Computed values

formula, system, functional, remark, ⁷¹Ga quadrupolar coupling constant C_Q [MHz]
Ga-Zn-O in the amorphous phase (Ga:Zn at. ratio 5:1), "Ga atom (bonded to 5 O at 1.87 to 2.16 Å), defect-free, quenched sample 4", r2SCAN with semicore states, such values missed their lab check; a learned potential made the glass, -18.2